{"formula": "dissociation of adsorbed BH2OC(CH3)(CHC(CH3)(O)) into acac* and BH2* on Ir(211)", "case": "acac: acetylacetonate", "xc": "harmonic transition-state theory on optB88-vdW//rev-vdW-DF2", "remark": "the same calculation in rev-vdW-DF2 missed its lab check on barriers; a bond is so stretched that an adsorbate may be little more than its pieces; the barrier may be far too high, as the path may not begin at the reactant's lowest pose; the saddle is mainly another motion than the bond's breaking; further bonds break past the saddle", "log10 of the forward rate constant in s⁻¹ (200 °C)": 3.4, "log10 of the forward rate constant in s⁻¹ (300 °C)": 5.0, "log10 of the forward rate constant in s⁻¹ (400 °C)": 6.0}
{"formula": "shorted metal-ferroelectric-metal structure of Pca2_1 Hf0.5Zr0.5O2(001) with Pt(111) as top and bottom electrodes", "case": "8 cation planes thick, ordered alloy, fcc Pt strained to fit the film, abrupt single-domain model, polarization counted from cubic fluorite, polarized from bottom to top, with one O moved from the film's outermost layer into the electrode at the bottom interface, one per 53 Å², neutral cell", "xc": "PBEsol on r²SCAN+rVV10 geometries", "remark": "not checked against measurements; the electrode is strained by up to 5.7%; an electrode reconstructed; an unfinished lab check has two electrodes in the wrong order", "energy to move that O into the electrode [eV]": 3.17}
{"formula": "cubic C", "sg": "Fd-3m", "case": "Al_i, in the lowest-lying minimum on its diffusion path", "xc": "DD-r²SCAN", "remark": "the same calculation in r2SCAN missed its lab check", "lowest principal value of the elastic dipole (positive if it expands the crystal) (charge +1, Fermi level at the valence band top) [eV]": 22.6, "middle principal value of the elastic dipole (positive if it expands the crystal) (charge +1, Fermi level at the valence band top) [eV]": 27.6, "highest principal value of the elastic dipole (positive if it expands the crystal) (charge +1, Fermi level at the valence band top) [eV]": 82.6}
{"formula": "bixbyite In2O3", "sg": "Ia-3", "case": "C on O's site, charge -1, 1 unpaired electron, no free-carrier scattering", "xc": "PBEsol (partly with r²SCAN force constants) + T-matrix and Boltzmann transport", "remark": "the same calculation in r2SCAN missed its lab check on dopants that give free carriers; the defect's scattering is probably a little low; leaves out scattering by the defect's spin or reorientation; the change in the bonds probably reaches beyond the atoms calculated", "lattice thermal conductivity at 300 K (1e17 defects/cm³) [W/(m K)]": 12.8, "lattice thermal conductivity at 300 K (1e18 defects/cm³) [W/(m K)]": 12.8, "lattice thermal conductivity at 300 K (1e19 defects/cm³) [W/(m K)]": 12.6, "lattice thermal conductivity at 300 K (1e20 defects/cm³) [W/(m K)]": 11.4, "lattice thermal conductivity at 300 K (1e21 defects/cm³) [W/(m K)]": 7.50}
{"formula": "N-for-O substitution in amorphous In-Zn oxide with 1 In to every 2 Zn", "case": "O site, first-shell Zn at 1.88, 1.92, 1.94 and 2.12 Å in the undefected cell", "xc": "r2SCAN", "remark": "a learned potential made the glass; not checked against measurements, and a related check on crystals missed; a single hole may be bound too weakly; one site in one model; in a larger cell the conduction band may take its electrons", "transition level below conduction band (0/-1) [eV]": -0.07, "transition level above valence band (0/-1) [eV]": 0.98}
{"formula": "Cl_Si substitutional defect at the Σ11 (113) symmetric [1-10]-tilt grain boundary in fluorite NiSi2", "case": "most stable site, solute coverage of 1 atom per 0.72 nm²", "xc": "r2SCAN", "shortest Cl-Si distance from the solute [Å]": 2.14, "shortest Cl-Ni distance from the solute [Å]": 2.30, "Bader charge of the Cl solute [e]": -0.75, "Voronoi volume of the Cl solute [Å³]": 16.9}
{"formula": "Br in place of one Ta atom 2.2 Å below the Ta(110) surface", "xc": "rev-vdW-DF2", "height of Br above the clean surface's top atoms [Å]": -2.70, "displacement of Br from the lattice site [Å]": 0.46, "distance from Br to the nearest Ta [Å]": 2.62, "Bader charge of Br [e]": -0.78, "largest displacement of a host atom [Å]": 0.14}
{"formula": "chlorinated monoclinic HfO2(-111), with 9.2 Cl per nm²", "case": "ligand transfer Cl* + Al(CH3)3 → CH3* + AlCl(CH3)2, which hands CH3 to a top Hf atom (originally bonded to 4 O and 3 Cl), 1.31 nm² cell", "xc": "rev-vdW-DF2//r²SCAN+rVV10", "remark": "r2SCAN+rVV10 missed its lab check on barriers; a lower path may exist; includes the strain of a crowded layer", "activation barrier (from the adsorbed state) [eV]": 1.29, "transition-state energy (relative to the separated reactants) [eV]": 0.76, "overall barrier (largest rise from any state to a later one, desorption included) [eV]": 1.29}
{"formula": "CH2OH* on Al/Sc-terminated Al3Sc(111)", "xc": "rev-vdW-DF2", "shortest bond from adsorbate C to surface Al [Å]": 2.14, "shortest bond from adsorbate C to surface Sc [Å]": 2.67, "shortest bond from adsorbate O to surface Sc [Å]": 2.17, "C-H bond length within the adsorbate [Å]": 1.10, "C-O bond length within the adsorbate [Å]": 1.49, "O-H bond length within the adsorbate [Å]": 0.98}
{"formula": "perovskite SrTiO3", "case": "(110) film at -1% biaxial strain, space group C2/m, pseudocubic axes a ≤ b", "xc": "LDA", "remark": "the same calculation in r2SCAN+rVV10 missed its lab check; functionals disagree on whether it's polar; r2SCAN+rVV10 missed a lab check of how strain shifts anatase's soft mode; omits the quantum motion that keeps real SrTiO3 non-polar", "soft-mode frequency along a [cm-1]": 69, "soft-mode frequency along b [cm-1]": 69, "soft-mode frequency along c [cm-1]": 114, "soft-mode share of the ionic permittivity along a": 0.53, "soft-mode share of the ionic permittivity along b": 0.61, "soft-mode share of the ionic permittivity along c": 0.95}
{"formula": "the aqueous cleavage of the Si-C bond of SiF3-CH3 (a cluster model of a low-k organosilicate) by OH⁻", "case": "4 further explicit waters, etchant at 1 mol/L, associative path", "xc": "PBE0-D3(BJ)/SMD//B3LYP-D4", "remark": "this method missed its lab check; in ωB97M-V/SMD it lies below a neighboring minimum, so is no barrier from that side", "Gibbs energy of the first transition state relative to the separated reactants (Si-O forms and H transfer, 25 °C) [kJ/mol]": 35.9}
{"formula": "gas-phase oxidative addition Pt(acac)2 + H2O → PtH(acac)2(OH)", "case": "acac: acetylacetonate", "xc": "ωB97M-V//ωB97X-D3(BJ)", "remark": "this method missed its lab check on activation energies", "activation enthalpy at 298 K (from separated reactants, singlet path) [kJ/mol]": 200.3}
{"formula": "orthorhombic LuSi", "sg": "Cmcm", "case": "Si-rich by 0.2 at.%", "xc": "PBEsol + transition-state theory with r²SCAN vibrations", "remark": "the same calculation in r2SCAN missed its lab check on diffusion in compounds; a lower path may exist", "Arrhenius activation energy at 300 °C of the net-transport (not tracer) diffusivity of whole formula units (along c) [eV]": 2.90, "log10 of the net-transport (not tracer) diffusivity of whole formula units in cm²/s at 100 °C (along c)": -42.0, "log10 of the net-transport (not tracer) diffusivity of whole formula units in cm²/s at 300 °C (along c)": -28.2, "log10 of the net-transport (not tracer) diffusivity of whole formula units in cm²/s at 400 °C (along c)": -24.5}
{"formula": "TaF4(NH2)⁻(g) → TaF3(NH2)(g) + F⁻(g)", "xc": "ωB97M-V//ωB97X-D3(BJ)", "remark": "not checked against measurements", "dissociation energy at 0 K [eV]": 3.69}
{"formula": "gas-phase reaction Ti(C5Me5)(OMe)3 + HF → TiF(OMe)3 + C5Me5H", "xc": "ωB97M-V//PBE0-D3(BJ)", "remark": "not checked against measurements", "reaction enthalpy at 298 K [kJ/mol]": -38.8, "Gibbs energy of reaction at 298 K and 1 bar [kJ/mol]": -56, "Gibbs energy of reaction at 500 K and 1 bar [kJ/mol]": -67, "Gibbs energy of reaction at 700 K and 1 bar [kJ/mol]": -77}
{"formula": "zinc-blende SiGe", "sg": "F-43m", "case": "C on Si's site next to a vacancy of Si, an ordered alloy, charge -1, spin 1/2, about Cs symmetry, nucleus: Ge with 1 C at 2.09 Å and 2 Si at 2.50 to 2.51 Å, 3.53 Å from the atom with the most spin", "xc": "r²SCAN on HSE06 geometries", "remark": "the ground state is unsure; may be spin-contaminated", "net spin on the atom (in its Voronoi cell) [electrons]": -0.160}